{"formula": "Hf3TiO8", "sg": "Fmm2", "case": "Zr substituting for Hf (4-fold site), 1 in 6", "xc": "DFT-PBE", "remark": "doubtful: it includes the strain energy of another functional's geometry", "energy of substitution [eV]": -0.08}
{"formula": "AcH2", "sg": "Fm-3m", "case": "N substituting for H, 1 in 32", "xc": "PET-MAD-S 1.6 (machine-learned potential)", "energy of substitution [eV]": -1.45}
{"formula": "Pt2SSe2Te", "sg": "Pm", "case": "P substituting for Se (site 1 of 2), 1 in 8", "xc": "PBE+D3(BJ)", "energy of substitution [eV]": 0.37}
{"formula": "Cl8 Co1 Li6", "sg": "I4/mmm, tetragonal", "case": "nickel-on-lithium substitution, 1 of 12 replaced", "xc": "DFT-PBEsol", "remark": "doubtful", "energy of substitution [eV]": 3.36}
{"formula": "Ga2 In1 N4 Sc1", "sg": "Pm, monoclinic", "case": "carbon-on-nitrogen substitution (site 4 of 4), 1 of 16 replaced", "xc": "MACE-MPA-0 (machine-learned potential)", "energy of substitution [eV]": 2.40}
{"formula": "Na2O", "sg": "Fm-3m", "case": "Mg substituting for Na, 1 in 32", "xc": "SevenNet-l3i5+D3(BJ) (machine-learned potential)", "energy of substitution [eV]": -1.44}
{"formula": "AlGaH6", "sg": "Imma", "case": "Sn substituting for Al, 1 in 4", "xc": "r2SCAN+D3(BJ)", "remark": "doubtful: it includes the strain energy of another functional's geometry", "energy of substitution [eV]": 2.56}
{"formula": "NbMoS2Se2", "sg": "P3m1", "case": "Sb substituting for Se (next to 3 Mo), 1 in 8", "xc": "rev-vdW-DF2", "remark": "doubtful: it includes the strain energy of another functional's geometry", "energy of substitution [eV]": 1.92}
{"formula": "Al2 Au2 Th1", "sg": "Cmme, orthorhombic", "case": "cadmium-on-gold substitution (5-fold site), 1 of 12 replaced", "xc": "PET-MAD-S 1.6 (machine-learned potential)", "energy of substitution [eV]": 1.67}
{"formula": "ordered Ga0.5Al0.5As", "sg": "P-4m2, tetragonal", "case": "tin-on-aluminum substitution, 1-in-8 doping, with +2% equibiaxial strain parallel to (001)", "xc": "DFT-PBE", "energy of substitution [eV]": 1.56}
{"formula": "H1 I1 Se2 Y2", "sg": "Pmm2, orthorhombic", "case": "bromine-on-selenium substitution (10-fold site), 1 of 8 replaced", "xc": "DFT (LDA)", "remark": "doubtful: it includes the strain energy of another functional's geometry", "energy of substitution [eV]": 0.29}
{"formula": "CuP2 (copper diphosphide)", "sg": "P21/c, monoclinic", "case": "zinc-on-copper substitution, 1 of 8 replaced", "xc": "DFT-PBE", "energy of substitution [eV]": 0.75}
{"formula": "Li2 Nb1 O6 Ta1", "sg": "R-3, rhombohedral", "case": "molybdenum-on-tantalum substitution, 1 of 4 replaced", "xc": "vdW-DF-C09", "remark": "doubtful: it includes the strain energy of another functional's geometry", "energy of substitution [eV]": 3.72}
{"formula": "B27-titanium monoboride", "case": "scandium-on-titanium substitution, 1 of 16 replaced", "xc": "DFT-r2SCAN", "energy of substitution [eV]": 1.13}
{"formula": "ordered Ge0.5Si0.5C", "sg": "P3m1, trigonal", "case": "nitrogen-on-carbon substitution (next to 3 Si), 1 of 18 replaced", "xc": "PET-OMAD-S+D3(BJ) (machine-learned potential)", "energy of substitution [eV]": -1.29}
{"formula": "C1 O1 W1 Zr1", "sg": "R3m, rhombohedral", "case": "titanium-on-zirconium substitution, 1 of 7 replaced", "xc": "DFT-PBE", "remark": "doubtful: it includes the strain energy of another functional's geometry", "energy of substitution [eV]": -0.22}